Calculated properties

* intermediate in the gas-phase formation of InF2I and SiH2FI from InF3 and SiH2I2 via ligand exchange, singlet, containing both reactant and product bonds, off the reaction pathway: r2SCAN-D4//ωB97X-D3(BJ) (remark: not checked against measurements) H − H(separated reactants) at 298 K -75.0 kJ mol⁻¹
* AlN, gallium substitutional on aluminum adjacent to a hafnium substitutional on aluminum, ground-state configuration in each charge state: hybrid DFT (HSE06) (remark: not checked against measurements) lowest of the three principal elastic dipole components, charge -1, Fermi level pinned to the VBM (positive = lattice dilation) 11.9 eV, intermediate principal value of the elastic dipole tensor (positive = expansive) for charge state -1, Fermi level at the VBM 26.3 eV, elastic dipole tensor, max. principal value (q = -1, EF at VBM, > 0 for expansion) 28.0 eV
* Cl-terminated Si0.5Ge0.5(100)-(2×1) (one Cl per dimer atom), Mo atom (in Cl2MoO2; bonded to 2 O and 2 Cl, and to Cl of the surface) of reacted MoO2Cl2 (turned into Cl3MoO2 (with Cl from the slab, on Si)), coverage = 0.82/nm2: HSE06 ΔSCF on r2SCAN+rVV10 geometries (remark: its lab check passed, but had no case like this; one random arrangement of the alloy; its calibration, in a metal, may not carry over; other products may be lower; less sure, as electrons probably drifted into a level that the hole pulls down; functionals disagree widely; less sure for a transition metal in a compound) BE(Mo 3d5/2) relative to E_vac of the surface prior to adsorption (single-line experimental calibration) 237.80 eV
* Ga2O3 with an amorphous structure, O atom (neighbours Ga at 1.81 Å (which has 4 O), Ga at 1.89 Å (5 O), Ga at 1.94 Å (5 O)), pristine structure from quench run 5: r2SCAN ΔSCF (remark: not checked against measurements; a learned potential made the glass) O 1s core-level binding energy shift relative to the O average in the defect-free film -0.71 eV
* gas-phase dissociative ionization e⁻ + AsCl2(NHtBu) → AsCl2⁺ + NHtBu + 2 e⁻: CCSD(T)//ωB97X-D3(BJ) (remark: not checked against measurements) thermochemical reaction threshold ΔE(0 K) 11.49 eV
* rhombohedral Pb2ZrTiO6 in R3m, No. 160, chromium substitutional on lead, Wyckoff 3a site, 9-fold coordinated by O, mean neighbour distance 2.77 Å: DFT (r2SCAN) nearest-neighbor Cr-O distance (charge state +4) 1.55 angstrom, off-centre displacement of the Cr atom at charge +4 1.11 angstrom, nearest-neighbor Cr-O distance (charge state +3) 1.55 angstrom, off-centre displacement of the Cr atom at charge +3 1.05 angstrom, nearest-neighbor Cr-O distance (charge state +1) 1.86 angstrom, off-centre displacement of the Cr atom at charge +1 0.89 angstrom
* non-crystalline In-Zn oxide of metal composition In:Zn = 1:2, Zn atom (bonded to 4 O at 1.92 to 2.08 Å) (the lower in coupling of 2 such), pristine structure from quench run 3: DFT (r2SCAN) (remark: such values missed their lab check; a learned potential made the glass) C_Q(⁶⁷Zn) 23.9 MHz, η (EFG) 0.47
* one Cr atom on unsupported 1H-MoS2 monolayer at 2% biaxial tensile strain with a closest pair of S vacancies split between the two faces: r2SCAN+rVV10 (remark: not checked against measurements; the top is a crossing of two electronic states; assumes that the spin changes freely) penetration barrier through the sheet from the landing site 2.30 eV
* amorphous 5:1:3 indium-gallium-zinc oxide, O atom (bonded to 1 In and 3 Zn; to 1 In and 2 Zn without the defect; 2.19 Å from the defect) at an O vacancy (charge +2; the missing O was bonded to 2 In and 2 Zn; nearest metals In at 2.1 Å, Zn at 2.4 Å, In at 2.6 Å, Zn at 2.8 Å and Zn at 2.8 Å): LAK on r2SCAN geometries (remark: such values missed their lab check; a learned potential made the glass; includes a lasting rearrangement of the glass) ¹⁷O quadrupolar coupling constant C_Q -0.85 MHz
* alpha-cristobalite SiO2 (101) surface carrying 4.9 × 10¹⁴ single silanols/cm², band of the C-O stretch of O bonded to C and Hf (mixed with the rock of CH3 bonded to C; the lower in wavenumber of 2 such; 2 modes per cell) at the reacting site after the step O-H* + Hf(OiPr)4 → O-Hf(OiPr)3* + iPrOH, in-plane cell area of 1.6 nm²: rev-vdW-DF2 (remark: such values missed their lab check in r2SCAN+rVV10; the product may have lower forms) intensity-weighted ⟨ν̃_harm⟩ 974 1/cm
* vacancy-compensated Ga-doped Pca2₁ ZrO2, Ga on 6.25% of cation sites and vacancies on 1.56% of O sites, -1% biaxial strain relative to the polar phase's (111) plane, lowest-energy orientation for this phase, one Zr30Ga2O63 SQS cell: DFT-PBEsol (remark: not checked against measurements; the polar phase is strongly distorted; the best-oriented polar phase is strongly distorted) relative energy with respect to the ferroelectric Pca2_1 film 0.0 meV per formula unit
* antipolar orthorhombic (Pbca) HfO2 with Er on 6.25% of the cation sites and compensating vacancies on 1.56% of the O sites, clamped to the polar phase's (111) plane at 0% biaxial strain, in its own lowest orientation, one quasi-random Hf30Er2O63 cell: DFT-PBEsol (remark: not checked against measurements) shortest cell edge in the pseudocubic setting 5.035 angstrom, pseudocubic lattice parameter bpc, with apc ≤ bpc ≤ cpc 5.067 angstrom, longest pseudocubic lattice parameter 5.223 angstrom
* a-Al2O3 on a-In3GaZn2O8, Al atom (bonded to 5 O at 1.82 to 2.06 Å; 2.3 Å from the defect's centre; 5.5 Å into the amorphous Al2O3 from the other interface) at an O vacancy (charge +2; 4.2 Å into the amorphous Al2O3 from the interface) in a stack: PBEsol ΔSCF on HSE06 geometries (remark: atoms' shifts narrowly missed their lab check; one small model of the interface; includes a wider rearrangement of the stack; an unsure alignment; the frozen core made Al's shifts 12% off in test molecules) Al 2p binding energy shift relative to the average inside the defect-free amorphous Al2O3 0.89 eV, Al 2p binding energy shift due to initial-state effects, relative to the line averaged over the interior of the amorphous Al2O3 before the defect is introduced 0.81 eV, ΔBE(Al 2p), final-state component, w.r.t. avg. BE inside defect-free a-Al2O3 0.08 eV
* tetragonal SrTiO3, ruthenium substitutional on titanium, charge +1, spin 3/2, about C1 symmetry, nucleus: Ti with 6 O at 1.87 to 2.04 Å, 3.93 Å from the atom with the most spin, mean of 3 alike: r2SCAN on HSE06 geometries (remark: hardly checked against measurements for such a metal; some of the distortion may be the host's own; in a test radical the isotropic part was over 25% off the all-electron value) ⁴⁷Ti isotropic hyperfine coupling constant 0.63 MHz, ⁴⁷Ti anisotropic hyperfine coupling b (A∥ = a + 2b) -0.04 MHz
* O vacancy near the interface of a-Al2O3 on In2O3(001) in the bixbyite (Ia-3) structure, z = 1.1 Å into a-Al2O3 (z = 0 at interface 2), bonding neighbors: 3 Al, 1 In: HISS (remark: one site in one model; one charge is only metastable; a charge may be bound only by the small cell; the same calculation in HSE06 missed its lab check) position of the +1/0 defect level above the bixbyite In2O3 valence band maximum 3.96 eV
* amorphous 3:1:2 indium-gallium-zinc oxide, O atom (bonded to 1 In, 1 Ga and 1 Zn; to 1 In, 1 Ga and 2 Zn without the defect; 4.00 Å from the defect) at interstitial H (charge -1; as a hydroxyl; nearest metals Ga at 2.3 Å, Zn at 2.5 Å, In at 2.6 Å, In at 2.8 Å and Zn at 2.8 Å): LAK on r2SCAN geometries (remark: such values missed their lab check; a learned potential made the glass; it may ionize in a larger cell; metals trap two of the electrons, and in HSE06 such forms are almost never as stable as charge +1) ¹⁷O quadrupolar coupling constant C_Q 4.54 MHz
* bare Ta(110), Cl atom (bonded to 3 Ta of the surface) of the adsorbed product of the step HfCl4 → HfCl3* + Cl*, coverage 0.81 per nm²: PBEsol ΔSCF on r2SCAN+rVV10 geometries (remark: not checked against measurements; the product may have lower forms) Cl 2p3/2 binding energy shift relative to Cl bonded to Hf in gas-phase HfCl4 (work function of the adsorbate-free surface added) -1.49 eV
* the reaction Al(CH3)2Cl* → Al(CH3)Cl* + CH3* on Al-terminated Al3Ta(110) precovered with 7.2 Br per nm², 1.4 nm² cell: r2SCAN+rVV10//rev-vdW-DF2 (remark: the same calculation in rev-vdW-DF2 missed its lab check on clean surfaces' barriers; the surface itself rearranges; the layer rearranges into a lower form than its reference; the barrier may be far too high, as the path may not begin at the reactant's lowest pose; counts from the reactant's rearranged layer; the top may be too high, as its layer is in a higher form than the reactant's; may include a further rebuilding of the surface) forward barrier Ea,fwd, referenced to the adsorbed reactant 1.32 eV
* gaseous Se(NEtMe)2, name: bis(ethylmethylamido)selenium: ωB97X-D3(BJ) charge on the Se atom from Hirshfeld population analysis (HPA) 0.15 e, Hirshfeld charge on each ethylmethylamido ligand -0.07 e
* tetragonal HfSiO4 in I4_1/amd, No. 141, phosphorus substitutional on silicon adjacent to an yttrium substitutional on hafnium, charge -1, spin 1/2, about C1 symmetry, nucleus: P with 4 O at 1.58 to 1.68 Å, part of the defect and with the most spin: r2SCAN on HSE06 geometries (remark: this charge is never the stable one) site spin magnetisation (Voronoi-cell integration) 0.483 electrons
* monoclinic HfO2, tantalum substitutional on hafnium adjacent to nitrogen at an interstitial site, charge +1, spin 1/2, about C1 symmetry, nucleus: Hf with 6 O at 2.03 to 2.24 Å and 1 N at 2.20 Å, 2.2 Å from the atom with the most spin: PBEsol on HSE06 geometries (remark: hardly checked against measurements for such a metal; this charge is never the stable one; the isotropic part lacks core polarization) A_iso(¹⁷⁷Hf) 8.73 MHz, ¹⁷⁷Hf dipolar HFC A_dip (A∥ = A_iso + 2A_dip) 1.41 MHz
* W in Im-3m, randomly placed Zn atoms on W sites, 3.0 per 100 lattice sites: r2SCAN on PBEsol geometries Fermi-level DOS per atom 0.41 states/(eV atom)
* first transition state in the aqueous cleavage of the Si-Ge bond of SiH3-GeH3 (a cluster model of SiGe) by F⁻ with NH4⁺, 3 further explicit waters, etchant at 1 mol/L, its parts already together, associative path; at this point: Si-F forms: ωB97M-V/SMD//B3LYP-D4 bond order (Wiberg) of the Si–Ge linkage to the departing fragment 0.92, charge of the central Si in Knizia's intrinsic atomic orbital scheme 0.55 e, IAO charge on the leaving Ge 0.13 e, Wiberg bond index (WBI) for the incipient Si–F bond 0.12
* Br-covered Si(001)-2×1, neutral S atom on Si's site, 2.36 nm² cell: r2SCAN+rVV10 (remark: this method missed its lab check; includes a rearrangement of the surface; other bonds change too) segregation energy from the ninth to the top atomic layer, negative if favourable 0.00 eV